Calculated properties

Crystal & Space group & Method & Absorption of a small sphere in water (400 to 700 nm) [μm²/μm³] & Absorption of a small sphere in water (700 to 1350 nm) [μm²/μm³] \\
\hline
Hf5IrZn4 & P4/mmm & r²SCAN & 14 & 4.2 \\
rock-salt TaC & Fm-3m & r²SCAN & 30 & 3.3 \\
LaPd$_2$GaSi & P4/nmm & r²SCAN & 28 & 6.0 \\
Y$_2$ZnAl$_2$ & Immm & r²SCAN & 18 & 5.4 \\
Ba$_2$Pt$_6$ZnP & R$\bar{3}$m & r²SCAN & 14 & 5.7 \\
Zr$_6$Sn$_2$O & P4/mnc & r²SCAN & 16 & 4.7 \\
BaCuBi & P$\bar{6}$m2 & r²SCAN+rVV10 & 13 & 1.4 \\
Y$_4$GaGeTe$_2$ & P2/m & r²SCAN+rVV10 & 16 & 9.8 \\
MgPdIr$_2$O$_6$ & Cmmm & r²SCAN & 7.7 & 8.9 \\
Sr2Pt6GaB & R-3m & r²SCAN & 17 & 3.9 \\
SrNiGeN & P4/nmm & r²SCAN & 23 & 8.8 \\
Ni3Cu2 & R-3m & r²SCAN & 17 & 3.9 \\